At the SG4 level, Li6PO5Br in F-43m shows a bulk modulus of 61 GPa.

At the r2SCAN level, K2Ru4As3P in Amm2 shows a bulk modulus of 41 GPa.

At the PET-OMat-S (machine-learned potential) level, the chromium tantalum niobium nitride CrTaNbN3 in P3m1 shows a bulk modulus of 267 GPa.

According to PBEsol, simple cubic Bi has a bulk modulus of 54 GPa. Experiment gives Bi (R-3m) a bulk modulus of 31.5 GPa (300 K).

At the PBEsol level, the Ba-Hg-Zn compound BaHgZn2 in R3m shows a bulk modulus of 43 GPa.

According to PET-OMat-S (machine-learned potential), the Ti-V-Mo compound TiV4Mo in F-43m has a bulk modulus of 172 GPa.

At the PET-OMat-S (machine-learned potential) level, the cobalt silicide Co3Si in Cmcm shows a bulk modulus of 208 GPa.

According to r2SCAN, Zr2AuNiCu2In2 in P-4m2 has a bulk modulus of 138 GPa.

At the SevenNet-0 (machine-learned potential) level, L12 VPt3 shows a bulk modulus of 256 GPa.

At the PBEsol level, Ba3GeO in Pm-3m (on the lattice of Ba3SnO) shows a bulk modulus of 34 GPa.

According to PBEsol, Ba2Ir2Al7Tl in P2/m has a bulk modulus of 62 GPa.

According to PBEsol, the calcium yttrium selenide Ca2YSe3 in P-3m1 has a bulk modulus of 62 GPa.